Calculated properties

Compound	Case	Functional	min. d(Ge–Co), adsorbate Ge to surface Co [Å]	min. d(Cl–Co), adsorbate Cl to surface Co [Å]
GeCl4 adsorbed on bare Co(0001)	coverage 1.19 per nm², reacted: split into Ge (on Co) and 4 × Cl (on Co), 4 Ge-Cl bonds opened	r2SCAN+rVV10	2.30	2.30